Computed values

1. Ca2PdCuAl4 (No. 38): PET-MAD-S 1.6 (machine-learned potential) average volume per atom 19.6 Å3/atom
2. Zr4PtAg (No. 123): MACE-MPA-0 (machine-learned potential) Hill-averaged shear modulus GH 47.22 GPa, E_Hill 125.2 GPa, elastic tensor component C11 212.2 GPa, elastic tensor component C12 106.2 GPa, elastic tensor component C13 107.8 GPa, elastic tensor component C33 109.5 GPa